Calculated properties

Within revTPSS, La2PbGe2 (P4/mbm) is found to have a DOS within ~0.4 eV of EF of 0.446 states/eV per atom.